Crystal	Case	Functional	Remark	Thermochemical onset at 0 K [eV]
gas-phase electron-impact dissociative ionization Ni(PH₃) + e⁻ → PH₃⁺ + Ni + 2e⁻	-	B2GP-PLYP-D3(BJ)//ωB97X-D3(BJ)	not checked against measurements; the double hybrid and the other functionals disagree	11.72
the gas-phase dissociative electron attachment e⁻ + Cu(OtBu) → Cu + OtBu⁻	-	PBE0-D3(BJ)//ωB97X-D3(BJ)	not checked against measurements	0.76
gas-phase ion-pair formation e⁻ + GaH2(SMe) → GaH2⁺ + SMe⁻ + e⁻	-	r²SCAN-D4//ωB97X-D3(BJ)	not checked against measurements	8.93
gas-phase dissociative electron attachment e⁻ + TiCp(NH2)3 → TiCp(NH2)2 + NH2⁻	-	ωB97M-V//ωB97X-D3(BJ)	not checked against measurements	2.34
gas-phase electron-impact dissociative ionization e + GaCl₂(AsH₃) → GaCl(AsH₃)⁺ + Cl + 2e	-	PBE0-D3(BJ)//ωB97X-D3(BJ)	not checked against measurements	10.62
gas-phase electron-impact dissociative ionization Mo(NH₃) + e⁻ → NH₃⁺ + Mo + 2e⁻	-	B2GP-PLYP-D3(BJ)//ωB97X-D3(BJ)	not checked against measurements; a ground state's spin is unsure	10.31
the gas-phase dissociative ionization e⁻ + HfMeCl2 → HfCl2 + CH3⁺ + 2 e⁻	-	PBE0-D3(BJ)//ωB97X-D3(BJ)	not checked against measurements	13.18
the gas-phase dissociative electron attachment e⁻ + AuMe → Au + CH3⁻	-	B2GP-PLYP-D3(BJ)//ωB97X-D3(BJ)	not checked against measurements	2.68
capture of a free electron by vapor-phase AlH(NH₂)₂ with dissociation to AlH(NH₂)⁻ + NH₂	-	B2GP-PLYP-D3(BJ)//ωB97X-D3(BJ)	not checked against measurements	3.72
gas-phase dissociative electron attachment e⁻ + IrCp → Ir⁻ + Cp	-	r²SCAN-D4//ωB97X-D3(BJ)	not checked against measurements	1.45
gas-phase dissociative electron attachment e⁻ + Ni(acac) → Ni⁻ + acac	acac: acetylacetonato	ωB97M-V//ωB97X-D3(BJ)	not checked against measurements	2.98
gas-phase dissociative electron attachment e⁻ + ZrCl2(NEtMe) → ZrCl(NEtMe) + Cl⁻	-	B2GP-PLYP-D3(BJ)//ωB97X-D3(BJ)	not checked against measurements; a ground state's spin is unsure	1.95
the gas-phase dissociative electron attachment e⁻ + SbMe2 → SbMe + CH3⁻	-	B2GP-PLYP-D3(BJ)//ωB97X-D3(BJ)	not checked against measurements	2.26
the gas-phase dissociative ionization e⁻ + SnMe3(CH2Ph) → SnMe3 + CH2Ph⁺ + 2 e⁻	-	PBE0-D3(BJ)//ωB97X-D3(BJ)	not checked against measurements	9.70
ZnCl₂⁻ formation from gaseous ZnCl₂(C₂H₄) by electron-induced dipolar dissociation with loss of C₂H₄⁺	-	CCSD(T)//ωB97X-D3(BJ)	not checked against measurements	9.80
production of NH₂⁻ plus SnH by dissociative attachment of a free electron to vapor-phase SnH(NH₂)	-	B2GP-PLYP-D3(BJ)//ωB97X-D3(BJ)	not checked against measurements	2.54